Calculated properties

HSE06 predicts that a (101) slab of VMoRu (P4/nmm) (film thickness 11.5 Å) has a density of states within about 0.2 eV of the Fermi energy of 0.603 states/eV per atom. HSE06 gives neutral V_Lu in α-potassium lutetium double tungstate (48-site supercell) a calculated HOMO-LUMO energy gap ΔE_HL of 0.329 eV, a net spin magnetisation per cell of 1 Bohr magnetons and a maximum atom-resolved spin moment of 0.701 Bohr magnetons. r²SCAN predicts that neutral V_Sn (site 2 of 2) in Li2SnS3 (C2/c) (relative to the pure elements, supercell of 24 atoms) has a formation energy E_f of 6.53 eV. HSE03 gives the (100) surface of RuWO5 (Pmma) (9.6 Å film) a calculated band-gap energy of 0.00 eV. r²SCAN+rVV10 gives Ir_Ru in RuAgF6 (P-31c) (1 out of 6) a substitution energy E_sub of 2.05 eV. optB88-vdW predicts that PtSSe (P3m1) has a density of states within about 0.4 eV of the Fermi energy of 0.158 states/eV per atom. TM gives Co_Cu in Cu (copper) (Fm-3m) (x_Co = 12.5%) a density of states within about 0.4 eV of the Fermi energy of 0.456 states/eV per atom, a degree of spin polarisation around E_F of -31.21 %, a net spin magnetisation per cell of 1.5 Bohr magnetons and a maximum atom-resolved spin moment of 1.589 Bohr magnetons. GGA-PBEsol predicts that a neutral La vacancy in LaRhAl5 (P4/mmm) (28-atom cell) has a density of states within about 0.4 eV of the Fermi energy of 0.365 states/eV per atom. r²SCAN+D3(BJ)-ATM predicts that a (110) slab of Ba4PtAg2 (C2/m) (film thickness 13.5 Å) has a γ_surf of 0.63 J/m². r²SCAN+rVV10 predicts that a neutral vanadium-on-aluminum antisite in VMoMnFeAl (R3m) (relative to the pure elements, supercell of 35 atoms) has a formation energy E_f of 1.02 eV. HSE06 predicts that neutral V_P (site 1 of 3) in In2Ga3P5 (C2) (relative to the pure elements, supercell of 30 atoms) (remark: doubtful: it includes the strain energy of another functional's geometry) has a formation energy E_f of 3.39 eV. r²SCAN+SOC predicts that NiIn3 (P42/mnm) has a density of states within about 0.4 eV of the Fermi energy of 0.460 states/eV per atom. PET-OMAD-S (machine-learned potential) predicts that Zn2Pt3Si (R-3m) has a Voigt–Reuss–Hill shear modulus of 56.73 GPa, a Hill-averaged Young's modulus of 154.2 GPa, an elastic stiffness constant C11 of 282.5 GPa, an elastic stiffness constant C12 of 129.7 GPa, an elastic stiffness constant C13 of 122.8 GPa and an elastic stiffness constant C33 of 323.6 GPa. HISS predicts that a (100) film of WRh2Co (about 8 Å thick ({0001} on the underlying hexagonal axes), with Ir for the outermost Co) has a magnetization M of 0.31 Bohr magnetons per atom. GGA-PBEsol gives a (11-20)-oriented film of IrRhZn4Si2 (roughly 8 Å in thickness, outermost Ir sites occupied by Co) a ⟨d_NN⟩ of 2.377 Å, a vertical distance between the top and bottom atoms of 6.134 Å and a d_NN between a substituted site and the rest of the film of 2.129 Å. GGA-PBEsol predicts that Os_Fe in TiFeO4 (I-4m2) (1 out of 5) (remark: doubtful) has a density of states within about 0.4 eV of the Fermi energy of 0.455 states/eV per atom, a degree of spin polarisation around E_F of -62.46 %, a net spin magnetisation per cell of 12 Bohr magnetons and a maximum atom-resolved spin moment of 2.683 Bohr magnetons.